With transition-state theory on rev-vdW-DF2//r2SCAN+rVV10, we obtain for the reaction [C4H9S]* + HfCp2Me2 → Me* + [C4H9S]Hf(C5H5)2Me (HfCp2Me2 = bis(cyclopentadienyl)dimethylhafnium) at a full inhibitor layer of butanethiol (bound by BuSH + OH* → C4H9S* + H2O; 3.3 per nm²) on amorphous HfO2 with 6.7 OH/nm² (1.19 nm² slab cell, gas phase at 10 Pa) (remark: not checked against measurements; an unconfirmed saddle; one patch of a glass that a learned potential made; with estimated vibrations) a Arrhenius activation energy of the reaction from the adsorbed state (250 °C) of 1.27 eV, a log10 of the rate constant of the reaction from the adsorbed state in s⁻¹ (250 °C) of -1.1, a log10 of the reverse rate constant in s⁻¹ (250 °C) of 10.9 and a log10 of the reaction probability per collision (250 °C) of -14.1.
Calculations on the reaction OH* + CF3C2H4SH → C3H4F3S* + H2O on methylated amorphous SiO2 (a model of SiOCH), with 2.8 Si-CH3 and 1.4 OH per nm² (1.45 nm² cell, gas at 10 Pa) with transition-state theory on rev-vdW-DF2//r2SCAN+rVV10 (remark: this method missed its lab check on sticking probabilities; one patch of a glass that a learned potential made; the slab may have a lower form) yield a Arrhenius activation energy of the reaction from the adsorbed state (250 °C) of 1.54 eV, a log10 of the rate constant of the reaction from the adsorbed state in s⁻¹ (250 °C) of -3.1, a log10 of the reverse rate constant in s⁻¹ (250 °C) of 3.5 and a log10 of the reaction probability per collision (250 °C) of -15.3.